Simulation summary

| Crystal | Symmetry | System | Functional | γ_surf [J/m2] |
|---|---|---|---|---|
| Hf2TaFe8Al (102) surface | P-4m2 | - | r²SCAN | 2.64 |
| In2Ge2Te (215) surface | I41/amd | - | r²SCAN+rVV10 | 0.63 |
| Ca3Zn3Sc2S9 (11-1) surface | C2/c | - | r²SCAN | 0.46 |
| Sc6Ni8Ru8Si7 | Fm-3m | (210) surface, no spin | r²SCAN | 2.25 |
| NaV4S8 | Cm | (111) surface | r²SCAN | 0.23 |
| ordered Hf0.25Zr0.75O2 (1-12) surface | P-1 | - | r²SCAN | 1.38 |
| Mo2MnB2 (211) surface | P4/mbm | - | r²SCAN+rVV10 | 3.50 |
| HfTe (112) surface | I41md | - | r²SCAN | 1.08 |